| crystal | space group | functional | result |
|---|---|---|---|
| Cd2P3I | C2/c | DFT-PBEsol | formation energy from the elements -0.28 eV/atom |
| HfZrS3O | Amm2 | SevenNet-0 (machine-learned potential) | V/N 19.8 Å^3/atom |